Computed values

We ran r2SCAN+rVV10 on MgZn7SSe7 (space group P3m1) and found that its hole effective mass (harmonic mean over directions) is 0.416 m0.